DFT (PBEsol) predicts that the neutral point defect As_Sb in SrAg4AsSb (R3m) (28-atom cell) has a density of states within about 0.4 eV of the Fermi level of 0.154 states/eV per atom.